Calculated properties

monoclinic PdSc₂Ge₂ (C2/m, #12)
functional: r2SCAN meta-GGA
average QTAIM atomic volume of Sc: 11.9 Å^3
average QTAIM atomic volume of Pd: 21.0 Å^3
average QTAIM atomic volume of Ge: 23.0 Å^3

Ti2Pd2Cu2GaAl (P-4m2)
functional: r2SCAN meta-GGA
average QTAIM atomic volume of Ti: 9.9 Å^3
average QTAIM atomic volume of Pd: 20.7 Å^3
average QTAIM atomic volume of Cu: 14.8 Å^3
average QTAIM atomic volume of Ga: 14.3 Å^3
average QTAIM atomic volume of Al: 8.3 Å^3

β-CuAgPO₄
functional: r²SCAN+U
average QTAIM atomic volume of Ag: 18.9 Å^3
average QTAIM atomic volume of Cu: 9.8 Å^3
average QTAIM atomic volume of P: 2.8 Å^3
average QTAIM atomic volume of O: 13.3 Å^3

orthorhombic Al₃Pt₅La₂ (Ibam, #72)
functional: r2SCAN meta-GGA
average QTAIM atomic volume of La: 20.9 Å^3
average QTAIM atomic volume of Pt: 26.6 Å^3
average QTAIM atomic volume of Al: 6.7 Å^3

cubic InGd₃N (Pm-3m, #221)
functional: r2SCAN meta-GGA
average QTAIM atomic volume of Gd: 19.9 Å^3
average QTAIM atomic volume of In: 41.4 Å^3
average QTAIM atomic volume of N: 14.7 Å^3

Nb6NiPd (I4/mmm)
functional: r2SCAN meta-GGA
average QTAIM atomic volume of Nb: 16.4 Å^3
average QTAIM atomic volume of Ni: 16.0 Å^3
average QTAIM atomic volume of Pd: 19.5 Å^3

tetragonal In₃ZnAu₄Sr₂ (P-4m2, #115)
functional: r2SCAN meta-GGA
average QTAIM atomic volume of Sr: 20.5 Å^3
average QTAIM atomic volume of Au: 29.4 Å^3
average QTAIM atomic volume of Zn: 17.9 Å^3
average QTAIM atomic volume of In: 22.2 Å^3

trigonal ReNa₃O₅ (P3₁21, #152)
functional: r2SCAN meta-GGA
average QTAIM atomic volume of Na: 8.4 Å^3
average QTAIM atomic volume of Re: 10.3 Å^3
average QTAIM atomic volume of O: 16.5 Å^3

tetragonal PuGd₃B₂₄ (P4/mmm, #123)
functional: r2SCAN meta-GGA
average QTAIM atomic volume of Gd: 16.7 Å^3
average QTAIM atomic volume of Pu: 19.7 Å^3
average QTAIM atomic volume of B: 8.6 Å^3

hexagonal InPt₂Ba₃O₉ (P6₃/mmc, #194)
functional: r2SCAN meta-GGA
average QTAIM atomic volume of Ba: 22.8 Å^3
average QTAIM atomic volume of Pt: 11.8 Å^3
average QTAIM atomic volume of In: 10.4 Å^3
average QTAIM atomic volume of O: 12.7 Å^3

triclinic C₂₆H₃₂N₂NiO₂S₄ (P-1, #2)
functional: r²SCAN+rVV10
average QTAIM atomic volume of N: 11.7 Å^3
average QTAIM atomic volume of H: 6.7 Å^3
average QTAIM atomic volume of Ni: 13.0 Å^3
average QTAIM atomic volume of C: 9.5 Å^3
average QTAIM atomic volume of O: 14.9 Å^3
average QTAIM atomic volume of S: 27.0 Å^3

tetragonal SnPt₃La (I4mm, #107)
functional: r2SCAN meta-GGA
average QTAIM atomic volume of La: 21.0 Å^3
average QTAIM atomic volume of Pt: 21.7 Å^3
average QTAIM atomic volume of Sn: 19.1 Å^3

TiNi12Al3 (P4/mmm)
functional: r2SCAN meta-GGA
average QTAIM atomic volume of Ti: 8.7 Å^3
average QTAIM atomic volume of Ni: 12.8 Å^3
average QTAIM atomic volume of Al: 5.0 Å^3

GdNi4As2 (P42/mnm)
functional: r2SCAN meta-GGA
average QTAIM atomic volume of Gd: 15.8 Å^3
average QTAIM atomic volume of Ni: 11.9 Å^3
average QTAIM atomic volume of As: 17.3 Å^3

orthorhombic CuBa₃ (Cmcm, #63)
functional: r²SCAN+rVV10
average QTAIM atomic volume of Ba: 47.3 Å^3
average QTAIM atomic volume of Cu: 45.9 Å^3

orthorhombic Pt₂RuMg₈ (Immm, #71)
functional: r2SCAN meta-GGA
average QTAIM atomic volume of Mg: 6.7 Å^3
average QTAIM atomic volume of Ru: 51.9 Å^3
average QTAIM atomic volume of Pt: 45.3 Å^3